First-principles data

crystal & case & theory & remark & greatest force pulling the Cl back [eV/Å] & rise of the Cl at the greatest force [Å] & angle of its flight from the normal (as the Cl comes clear) [degrees] & kinetic energy of its lateral motion (as the Cl comes clear) [eV] & kinetic energy of the slab (as the Cl comes clear) [eV] & largest displacement in the slab (as the Cl comes clear) [Å] \\
\hline
clean Al(111) surface after addition of 7.3 Cl/nm² & recoil ejection of Cl from the surface, outermost Cl atom with 1 Cl-Al bond to the surface, 6.661 eV recoil along the outward surface normal, 0.83 nm² cell, 0 K, single trajectory & r²SCAN molecular dynamics & - & 3.06 & 0.61 & 4 & 0.01 & 0.71 & 0.58 \\
amorphous HfO2 with 6.7 OH per nm², then modified (added HCl: 0.8 per nm²) & recoil ejection of Cl from the surface, outward normal impulse on the chlorine atom, bound to 1 surface hafnium atom and recessed 1.27 Å from the highest atom, recoil energy 6.928 eV, one trajectory in a 1.19 nm² cell at 0 K & r²SCAN molecular dynamics & a learned potential made the glass & 1.34 & 0.79 & 10 & 0.11 & 0.32 & 1.35 \\